r2SCAN shifted to the HSE06 gap+SOC gives LaBiOSe2 (#129) a refractive index at 589 nm (E ⊥ c) of 2.56 and a refractive index for 589 nm light polarised parallel to the c-axis of 3.30.
r2SCAN+rVV10 shifted to the HSE06 gap predicts that VO(PO4) (C2/m) has an index of refraction at 589 nm along a principal axis tilted 27° from a of 2.03, a principal refractive index at 589 nm (axis inclined 11° to c) of 2.07 and a refractive index at 589 nm for light polarized along b of 2.12.
r2SCAN+rVV10 shifted to the HSE06 gap predicts that HAsTeO5 (#14) has a principal refractive index at 589 nm (axis inclined 3° to c) of 1.89, a RI at 589 nm (almost normal to the bc plane) of 1.99 and a refractive index at 589 nm for light polarized along b of 2.08.
r2SCAN shifted to the HSE06 gap+SOC gives RbTl2Np3O12 (#166) a refractive index at 589 nm (E ⊥ c) of 2.49 and a refractive index for 589 nm light polarised parallel to the c-axis of 2.22.
r2SCAN+rVV10 shifted to the HSE06 gap predicts that Ag2HgSiTe2Se2 (#42) has a refractive index n_a at 589 nm of 3.03, a refractive index at 589 nm for light polarized along b of 3.68 and a refractive index for 589 nm light polarised parallel to the c-axis of 3.32.
r2SCAN shifted to the HSE06 gap gives PdSnS (Pca21) a refractive index n_a at 589 nm of 4.85, a refractive index at 589 nm for light polarized along b of 5.31 and a refractive index for 589 nm light polarised parallel to the c-axis of 4.82.
r2SCAN+rVV10 shifted to the HSE06 gap gives La2MnSnSe5 (#36) a refractive index n_a at 589 nm of 3.90, a refractive index at 589 nm for light polarized along b of 3.77 and a refractive index for 589 nm light polarised parallel to the c-axis of 3.87.
r2SCAN+rVV10 shifted to the HSE06 gap gives BaTmAuTe3 (#63) a refractive index n_a at 589 nm of 3.38, a refractive index at 589 nm for light polarized along b of 3.40 and a refractive index for 589 nm light polarised parallel to the c-axis of 3.53.
r2SCAN+rVV10 shifted to the HSE06 gap gives Rb3Tb2TmTe6 (#12) a refractive index at 589 nm normal to the ab plane of 2.57, a refractive index at 589 nm for light polarized along b of 2.84 and a refractive index n_a at 589 nm of 2.84.
r2SCAN shifted to the HSE06 gap predicts that HoMoB4 (#55) has a refractive index n_a at 589 nm of 3.71, a refractive index at 589 nm for light polarized along b of 4.00 and a refractive index for 589 nm light polarised parallel to the c-axis of 3.83.
r2SCAN shifted to the HSE06 gap gives Cs2TlPaF8 (#119) a refractive index at 589 nm (E ⊥ c) of 1.61 and a refractive index for 589 nm light polarised parallel to the c-axis of 1.62.
r2SCAN+rVV10 shifted to the HSE06 gap predicts that TlAlThS4 (#11) has an index of refraction at 589 nm along a principal axis tilted 45° from a of 2.54, a refractive index at 589 nm for light polarized along b of 2.57 and a principal refractive index at 589 nm (axis inclined 26° to c) of 2.57.